At the DFT (r2SCAN) level, Fe on the Ge site in chalcopyrite ZnGeAs2 (1 in every 8 substituted) shows a net spin moment of the cell of 4 μB and a largest spin moment on one atom of 3.381 μB. According to DFT-PBEsol, Sr on the Rb site (site 2 of 2) in CsRb4I5 [R-3m, rhombohedral] (1 in every 12 substituted) (remark: doubtful: the moment doesn't fit the electron count, so bands are partly filled on this k-mesh) has a net spin moment of the cell of 0.556 μB and a largest spin moment on one atom of 0.028 μB.